Computed values

Task: estimate the r2SCAN+rVV10 result for an F atom (bonded to W; F-W 1.83 Å; one of 4 alike) of intact adsorbed WF6 on fluorinated (1̄11) surface of monoclinic HfO₂ with 18.3 F atoms per nm² (adsorbed at a surface density of 0.76 × 10¹⁴ per cm²) (remark: the surface is metastable, as it has a lower form; a bond of the surface opens).
Answer: perpendicular height above the outermost heavy atom of the adsorbate-free substrate 1.5 angstrom